Calculated properties

theta-Al2O3 in C2/m, #12, complex formed by the O vacancy and the Al vacancy, charge +2, spin 3/2, on the Al site with 4 O at a mean 1.77 Å and the O site with 3 Al at a mean 1.83 Å, about Cs symmetry, nucleus: Al with 6 O at 1.85 to 1.93 Å, part of the defect, 3.52 Å from the atom with the most spin | r2SCAN on HSE06 geometries (remark: the ground state is unsure; the isotropic part lacks core polarization) | isotropic hyperfine parameter a for ²⁷Al: -16.9 MHz | ²⁷Al dipolar hyperfine coupling b (A∥ = a_iso + 2b): 0.31 MHz
AlN, antisite N on the Al sublattice, charge +1, spin 1/2, about Cs symmetry, nucleus: Al with 4 N at 1.86 to 1.98 Å, 2.85 Å from the atom with the most spin, mean of 2 alike | r2SCAN on HSE06 geometries (remark: the isotropic part lacks core polarization) | isotropic hyperfine parameter a for ²⁷Al: 6.49 MHz | ²⁷Al dipolar hyperfine coupling b (A∥ = a_iso + 2b): 1.47 MHz
Si, complex formed by a substitutional B atom and a substitutional Al atom, charge -1, spin 1/2, about C3v symmetry, nucleus: Al with 1 B at 2.28 Å and 3 Si at 2.46 Å, part of the defect, 2.28 Å from the atom with the most spin | PBEsol on HSE06 geometries (remark: probably depends on the cell's size; the isotropic part lacks core polarization) | isotropic hyperfine parameter a for ²⁷Al: 19.0 MHz | ²⁷Al dipolar hyperfine coupling b (A∥ = a_iso + 2b): 9.55 MHz
InGaZnO4 in P2/m, #10, complex formed by an O self-interstitial and an Al-on-Ga substitution, Ga and Zn ordered in rows, charge +1, spin 1/2, about Cs symmetry, nucleus: Al with 5 O at 1.81 to 1.95 Å, part of the defect, 1.95 Å from the atom with the most spin | PBEsol on HSE06 geometries (remark: the isotropic part lacks core polarization) | isotropic hyperfine parameter a for ²⁷Al: -6.03 MHz | ²⁷Al dipolar hyperfine coupling b (A∥ = a_iso + 2b): 0.82 MHz